First-principles data

## monoclinic NaCa₂LaO₄ (P2/m, no. 10)
HSE results
theoretical least direct gap: 4.28 eV
theoretical band gap with spin-orbit coupling: 4.18 eV

## monoclinic RhV₃S₈ (C2, no. 5)
HSE results
theoretical least direct gap: 0.60 eV

## monoclinic Si(SeO₃)₂ (P2₁/c, no. 14)
HSE results
theoretical least direct gap: 6.27 eV
theoretical band gap with spin-orbit coupling: 6.22 eV

## trigonal CeFeI₆ (P3̄1m, no. 162)
HSE results
theoretical least direct gap: 1.57 eV
theoretical band gap with spin-orbit coupling: 1.49 eV

## triclinic C₁₃H₂₁Cl₂FN₂Pd (P1̄, no. 2)
HSE results
theoretical least direct gap: 4.60 eV
theoretical band gap with spin-orbit coupling: 4.53 eV

## trigonal Ba₂BrF₃ (P3̄m1, no. 164)
HSE results
theoretical least direct gap: 6.70 eV
theoretical band gap with spin-orbit coupling: 6.53 eV
theoretical least direct gap with spin-orbit coupling: 6.53 eV

## tetragonal ordered Hf₀.₂₅Zr₀.₇₅O₂ (I4̄2m, no. 121)
GW (G0W0 from r2SCAN) results
theoretical least direct gap: 6.27 eV
quasiparticle weight at valence top: 0.77
quasiparticle weight at conduction bottom: 0.82
theoretical band gap with spin-orbit coupling: 6.23 eV
theoretical least direct gap with spin-orbit coupling: 6.27 eV

## tetragonal Cu₂MgO₄ (I4₁/a, no. 88)
HSE results
theoretical least direct gap: 2.12 eV
theoretical band gap with spin-orbit coupling: 2.12 eV